First-principles data

| Crystal | Space group | System | Theory | Remark | Result |
|---|---|---|---|---|---|
| amorphous InGaZnO4 surface model (OH coverage = 6.9 nm⁻²) | - | band of the O-H stretch of OH bonded to Ga and In (2 modes per cell) at the reacting site before the step O-H* + O-AlCl2* → (O)2AlCl* + HCl (earlier: AlCl3 monomer binds at O-H and loses Cl as HCl), A_cell = 1.2 nm² | r²SCAN+rVV10 | such values missed their lab check in r2SCAN+rVV10; one small patch, and a learned potential made the glass; other bonds also changed, which the equation doesn't show | intensity-weighted band center in the harmonic approximation 3758 cm-1; 0→1 transition wavenumber (Morse oscillator estimate) 3572 cm-1; harmonic frequency of the deuterated isotopologue (D replacing H) 2735 cm-1 |
| Ir(111) + 1/4 ML O (fcc hollows, 2×2) | - | band of the C-C stretch of CH bonded to two C and Ru (the lower in wavenumber of 2 such; 2 modes per cell) at the reacting site after the step RuCp2 → C10H9Ru* + H* (RuCp2 dissociates at a C-H bond of a ring), A_cell = 1.0 nm² | rev-vdW-DF2 | such values missed their lab check in r2SCAN+rVV10; the product may have lower forms | intensity-weighted band center in the harmonic approximation 1109 cm-1 |
| α-cristobalite SiO2(101) surface with 4.9 single silanol groups per nm² | - | gain peak (mostly the B-O stretch of O bonded to B and Si) in the infrared difference spectrum (after less before, reacting groups only, field normal to the surface, 20 cm-1 line width) of the step O-H* + BCl3 → O-BCl2* + HCl, A_cell = 1.6 nm² | r²SCAN+rVV10 | such values missed their lab check in r2SCAN+rVV10; the product may have lower forms | ω_harm 1370 cm-1 |
| bare Ru(0001) | - | band of the rock of CH3 bonded to C (mixed with the wag of CH2 bonded to C and Zn; the 2nd highest in wavenumber of 4 such; one mode per cell) at the reacting site before the step ZnEt* → Zn* + Et* (earlier: ZnEt2 dissociates at its bond to Et), 1.0 nm² cell | r²SCAN+rVV10 | such values missed their lab check in r2SCAN+rVV10 | ω_harm 1144 cm-1; harmonic frequency of the deuterated isotopologue (D replacing H) 945 cm-1 |
| alpha-quartz GeO2 | P3121, no. 152 | P-Al pair (P_Ge–Al_Ge), charge 0, C1 symmetry, local vibrational mode: the 12th highest of 12, in a phonon gap | DFT-r2SCAN | its lab check passed, but had no case like this; may lie within the host's longitudinal optical band | harmonic vibrational wavenumber 339 cm-1 |
| (-111) facet of monoclinic HfO2 hydroxylated to 2.3 terminal and 2.3 bridging OH sites per nm² | - | band of the antisymmetric C-H stretch of CH3 bonded to Al and Hf (one mode per cell) at the reacting site after the step O-H* + AlMe3 → O-AlMe2* + CH4, A_cell = 1.3 nm² | r²SCAN+rVV10 | such values missed their lab check in r2SCAN+rVV10; the product may have lower forms | ω_harm 3095 cm-1; 0→1 transition wavenumber (Morse oscillator estimate) 2966 cm-1; harmonic frequency of the deuterated isotopologue (D replacing H) 2284 cm-1 |
| hydroxyl-terminated α-Al2O3(0001) (15.3 μ-OH/nm²) | - | band of the symmetric Ru-C stretch of C bonded to O and Ru (mixed with the symmetric Ru-C stretch of C bonded to three C and Ru; skeletal bend at C bonded to three C and Ru; one mode per cell) at the reacting site after the step Ru(dmbd)(CO)3 → Ru(dmbd)(CO)2* + CO (dmbd = 2,3-dimethylbutadiene), A_cell = 1.4 nm² | r²SCAN+rVV10 | such values missed their lab check in r2SCAN+rVV10; the product may have lower forms | ω_harm 492 cm-1 |
| clean MgO(100) slab | - | band of the antisymmetric deformation of CH3 bonded to Si (mixed with the antisymmetric deformation of CH3 bonded to N; 3 modes per cell) at the reacting site after the step SiMe3(NMe2) → SiMe3* + NMe2*, A_cell = 1.4 nm² | HSE06-D3(BJ) | such values missed their lab check in r2SCAN+rVV10; the product may have lower forms | intensity-weighted band center in the harmonic approximation 1437 cm-1 |